First-principles data

MoFeNi$_{2}$ [Pmmm, #47], biaxially strained by +3% in the (001) plane | DFT-LDA | net magnetic moment μ: 0.00 Bohr magnetons per atom
VPt$_{3}$Se$_{8}$ [P2/m, #10] | r²SCAN | net magnetic moment μ: 0.14 Bohr magnetons per atom
MoReTe$_{4}$ [P-6m2, #187] | rVV10 | net magnetic moment μ: 0.08 Bohr magnetons per atom
Fe2Si [P63/mmc], on the lattice of Fe2Ge | DFT-LDA | net magnetic moment μ: 1.28 Bohr magnetons per atom
LiV$_{2}$O$_{4}$ [P2$_{1}$/m, #11] | r²SCAN | net magnetic moment μ: 0.43 Bohr magnetons per atom
Pb$_{2}$FeNbO$_{6}$ [Fm-3m, #225], ferromagnetic (111) sheets with alternating magnetization | GGA-PBEsol | net magnetic moment μ: 0.00 Bohr magnetons per atom
MoVSe$_{4}$ [P-6m2, #187], biaxially strained by -1.5% in the (0001) plane | DFT-LDA | net magnetic moment μ: 0.12 Bohr magnetons per atom
MnCo7 [Cmm2] | r²SCAN | net magnetic moment μ: 1.95 Bohr magnetons per atom
TiCoNiAl [P4mm, #99] | LAK | net magnetic moment μ: 0.34 Bohr magnetons per atom
Pb2RuSnO6 [I4/m] | GGA-PBE | net magnetic moment μ: 0.20 Bohr magnetons per atom
Li$_{4}$TaCo$_{3}$O$_{8}$ [R-3m, #166], uniaxial [0001] strain of -1.5% | RPBE | net magnetic moment μ: 0.62 Bohr magnetons per atom
CrVS$_{4}$ [P-6m2, #187] | PBE+D3(BJ) | net magnetic moment μ: 0.10 Bohr magnetons per atom